| Formula | Symmetry | System | Functional | Remark | Result | measured |
|---|---|---|---|---|---|---|
| titanium mononitride | - | +1% biaxial strain in the (110) plane | PBEsol | - | mass density 5.445 g cm⁻³; mean nearest-neighbour distance 2.108 Å; minimum first-shell distance around Ti 2.108 Å; longest Ti–neighbour distance in the first coordination sphere 2.124 Å; (110) out-of-plane strain -0.583 % | unstrained TiN (Fm-3m): density 5.39 g/cm³ |
| trigonal MgCaZnO₃ | P3m1 | - | PBE | - | V/N 14 A^3/atom | - |
| TaIrSi2 | Pmn21 | - | PET-MAD-S 1.6 (machine-learned potential) | - | E_form -0.4 eV/atom | - |
| trigonal SnSi₃O₈ | P3 | at 1.5 GPa | r2SCAN | - | me* 0.73 m_0 | - |
| orthorhombic KAlZr₂O₆ | Amm2 | - | PBE | doubtful | mh* (harmonic average over directions) 2.547 m_0 | - |
| cubic cesium iodide | - | - | PBE | - | average ε∞ 3.204 | electronic permittivity 3.02 (290 K) |
| K2NiF4-type Sr₂ZrO₄ | - | at 4 GPa | PBE | - | Hill shear modulus 71.33 GPa; aggregate Young's modulus Y (VRH) 182.1 GPa; elastic modulus C11 271.2 GPa; elastic modulus C12 54.08 GPa; elastic modulus C13 80.50 GPa | - |
| trigonal Co₂Ni₂PbGe | P3m1 | - | PBEsol | - | mass density 10.99 g cm⁻³; mean nearest-neighbour distance 2.380 Å; cell length a 4.022 Å; lattice parameter c 5.553 Å; average of the 11 shortest interatomic distances from the Pb site 2.737 Å | - |